DFT results

* Na7O2BrCl2 (space group I4/mmm): DFT-r2SCAN Na–O nearest-neighbor distance 2.23 Å, Na–Cl nearest-neighbor distance 2.72 Å, Na–Br nearest-neighbor distance 3.16 Å
* Ca2MgIr3 (space group P63/mmc): DFT-r2SCAN closest Ir–Ir contact distance 2.64 Å, Mg–Ir nearest-neighbor distance 2.69 Å, closest Ca–Ca contact distance 3.06 Å
* La6PtAs2S3 (space group C2/m): r2SCAN+rVV10 La–S nearest-neighbor distance 2.97 Å, La–Pt nearest-neighbor distance 2.99 Å, La–As nearest-neighbor distance 3.01 Å
* C12H13ClN2O4 (space group P-1): r2SCAN+rVV10 H–Cl nearest-neighbor distance 2.18 Å
* Y5PdGa2 (space group Pbam): DFT-r2SCAN Y–Pd nearest-neighbor distance 2.85 Å, Y–Ga nearest-neighbor distance 3.02 Å
* Zn4Ga (space group R-3m): DFT-r2SCAN closest Zn–Zn contact distance 2.65 Å, Zn–Ga nearest-neighbor distance 2.72 Å
* RbIn2PuBr6 (space group P1): r2SCAN+rVV10 Pu–Br nearest-neighbor distance 2.86 Å, In–Br nearest-neighbor distance 3.13 Å, Rb–Br nearest-neighbor distance 3.29 Å
* Na2CrZr2S6 (space group C2/m): DFT-r2SCAN Cr–S nearest-neighbor distance 2.45 Å, Zr–S nearest-neighbor distance 2.58 Å, Na–S nearest-neighbor distance 2.83 Å
* YNbRu2 (space group P4/mmm): DFT-r2SCAN Nb–Ru nearest-neighbor distance 2.72 Å, Y–Ru nearest-neighbor distance 2.97 Å
* ScCoAs2 (space group P4/nmm): DFT-r2SCAN Co–As nearest-neighbor distance 2.31 Å, closest As–As contact distance 2.71 Å, Sc–As nearest-neighbor distance 2.86 Å
* orthorhombic BiF3: DFT-r2SCAN Bi–F nearest-neighbor distance 2.24 Å
* Nb4Pt5Ge5 (space group I-4): DFT-r2SCAN Nb–Pt nearest-neighbor distance 2.55 Å, Pt–Ge nearest-neighbor distance 2.57 Å
* YHfCu2Sn2 (space group P-3m1): DFT-r2SCAN Cu–Sn nearest-neighbor distance 2.62 Å, Hf–Cu nearest-neighbor distance 2.82 Å, Y–Sn nearest-neighbor distance 3.14 Å
* Sc2RhPtIn4 (space group Amm2): DFT-r2SCAN Rh–In nearest-neighbor distance 2.70 Å, Pt–In nearest-neighbor distance 2.73 Å, Sc–Rh nearest-neighbor distance 2.84 Å, Sc–Pt nearest-neighbor distance 2.88 Å
* ScTiSi2 (space group Amm2): DFT-r2SCAN closest Si–Si contact distance 2.41 Å, Sc–Si nearest-neighbor distance 2.64 Å, Ti–Si nearest-neighbor distance 2.66 Å
* Na4PdGeO6 (space group C2): DFT-r2SCAN Ge–O nearest-neighbor distance 1.94 Å, Pd–O nearest-neighbor distance 2.04 Å, Na–O nearest-neighbor distance 2.24 Å